DFT results

r2SCAN+rVV10 + transition-state theory with a kT/h prefactor gives a near-interface dangling-bond defect on a Si atom bonded to three other Si atoms, in HfO2/SiO2 on (001) silicon (0.6 Å into the Si from interface 4, the lower (001) face of Si against SiO2, total charge 0, reaction: Si• + NH3 → Si-NH2 + H) (remark: one path at one site in one model; the released atom ends up bonded, not free; the bonds that change differ from those named; the products have a lower arrangement; not checked against measurements) a base-10 logarithm of the reverse rate constant (s⁻¹) including zero-point energy at 125 °C of 9.8 and a base-10 logarithm of the reverse rate constant (s⁻¹) including zero-point energy at 400 °C of 11.3.

B3LYP-D4/C-PCM gives the TS2 structure on the Ge–O cleavage pathway of Ge(OH)3-OGeH3 (a molecular model of GeO2) reacting with HCl in water (3 further explicit waters, etchant at 1 mol/L, its parts already together, associative path; at this point: Ge-O breaks) a r(Ge–O_leaving) of 2.466 Å and a modulus of the imaginary frequency ω_i of 58 cm^-1.

DFT-PBEsol gives the band of the N-H stretch of weakly hydrogen-bonded NH bonded to two Si (2 modes per cell) at the reacting site before the step N-H* + MoF6 → N-MoF5* + HF on β-Si3N4(0001) functionalized with NH2 at 6.0/nm² and NH at 6.0/nm² (lateral cell size 1.5 nm²) (remark: not checked against measurements) an IR intensity per cell with the field normal to the surface of 37 km/mol.

RPBE predicts that Ni5Ga3 [Cmmm] (in the setting with a < b) (remark: not checked against measurements) has a ballistic conductance per unit area across the (001) plane of 0.566 ×10¹⁵ S/m², a ballistic conductance per unit area across the (100) plane of 0.618 ×10¹⁵ S/m², a ballistic conductance per unit area across the (010) plane of 0.481 ×10¹⁵ S/m², a ballistic conductance per unit area across the (110) plane of 0.556 ×10¹⁵ S/m², a ballistic conductance per unit area across the (101) plane of 0.572 ×10¹⁵ S/m² and a ballistic conductance per unit area across the (011) plane of 0.561 ×10¹⁵ S/m².

PBEsol + Boltzmann transport with a constant relaxation time predicts that ditungsten boride [I4/mcm] (structure optimized with r2SCAN) (remark: the same calculation in r2SCAN missed its lab check on Hall coefficients for a constant mean free path; the lattice has imaginary phonons at 295 K in one or more functionals) has an ordinary low-field Hall coefficient R_H for B ∥ a at 295 K (negative for electrons) of -2.54 ×10⁻¹⁰ m³/C, an initial slope dρ_H/dB of the ordinary Hall resistivity at 295 K for B ∥ c (negative if electron-like) of -1.73 ×10⁻¹⁰ m³/C and an ordinary ⟨R_H⟩ (295 K, B → 0, orientation average) of -2.27 ×10⁻¹⁰ m³/C.

DFT-HSE06 gives tetragonal (P42/nmc) HfO2 with Zr on 75% of the cation sites, the dopants occupying adjacent cation planes in turn, normal to the b axis of the polar phase (fully relaxed Zr24Hf8O64 supercell) a calculated band-gap energy (counting any defect levels) of 5.8 eV.

r2SCAN+rVV10 gives Ti-doped tetragonal HfO2 (P42/nmc) with 6.25% of the cation sites substituted (epitaxially strained to the (111) plane of the polar phase at +2% biaxial strain, in its own lowest-energy orientation, single Hf30Ti2O64 SQS) (remark: the tetragonal cell is distorted, and is tetragonal only on average) a ρ of 10.113 g/cc and an effective polar optical phonon frequency of 214 cm^-1.

r2SCAN+rVV10 gives polar orthorhombic (Pca21) HfO2 ((111) film at 0% biaxial strain) (remark: not checked against measurements) a unit-cell dimension a of 5.231 Å, a b-axis lattice parameter of 5.018 Å and a c lattice parameter of 5.043 Å.